DFT results

At the WC level, the MnP-type PdSi(100) surface (Pnma, no. 62) (slab thickness = 8.3 Å) shows an electronic DOS in a window of about ±0.2 eV centered on the Fermi energy of 0.371 states/eV per atom.